Computed values

## L12 MnPt3, biaxial ε_∥ = +0.8%, (110) plane
r²SCAN results
remark: without LO-TO splitting
highest-frequency Γ mode without LO–TO splitting: 207 cm^-1